Calculated properties

formula, system, functional, remark, weight of the assigned motion in the band [%]
(2×1)-reconstructed Si₀.₅Ge₀.₅(100) surface with each dimer atom capped by a single H, "band of the skeletal bend at N bonded to two C and Hf (mixed with the skeletal bend at Hf bonded to three N and Si; 3 modes per cell) at the reacting site after the step Si-H* + Hf(NEtMe)4 → Si-Hf(NEtMe)3* + HNEtMe, cell covering 1.2 square nanometres", r²SCAN+rVV10, one random arrangement of the alloy; the product may have lower forms, 41
amorphous Si₃N₄ with surface NH₂ (4.3 nm⁻²) and NH (4.3 nm⁻²), "band of the bend of NH bonded to Hf and Si (one mode per cell) at the reacting site after the step N-H* + Hf(NMe2)4 → N-Hf(NMe2)3* + HNMe2, cell covering 1.2 square nanometres", r²SCAN+rVV10, "one small patch, and a learned potential made the glass; the product may have lower forms", 78
"hydroxylated α-cristobalite SiO₂(101) (single silanols, 4.9 OH/nm²)", "band of the torsion of OH bonded to Hf (mixed with the skeletal bend at Hf bonded to Cl and four O; the lower in wavenumber of 2 such; one mode per cell) at the reacting site before the step O-HfCl(OH)2* + H2O → O-Hf(OH)3* + HCl (earlier: HfCl4 binds at O-H and loses Cl as HCl, then H2O replaces the grafted group's Cl with OH, releasing HCl (twice)), cell covering 1.6 square nanometres", r²SCAN+rVV10, "less sure, as it couples to atoms that were held", 63
bare Mo(110), "band of the symmetric stretch of H bonded to Mo and Si (mixed with the antisymmetric stretch of H bonded to Mo and Si; 4 modes per cell) at the reacting site after the step Si2H6 → SiH3* + SiH3*, 1.1 nm² cell", r²SCAN+rVV10, the product may have lower forms, 66
hydroxylated m-HfO₂(1̄11) with 2.3 terminal and 2.3 bridging OH groups per nm², "band of the bend of OH bonded to two Hf (mixed with the symmetric Hf-O stretch of OH bonded to two Hf; the 6th highest in wavenumber of 6 such; one mode per cell) at the reacting site after the step O-H* + TaCl5 → O-TaCl4* + HCl, cell covering 1.3 square nanometres", r²SCAN+rVV10, "the product may have lower forms; less sure, as it couples to atoms that were held", 50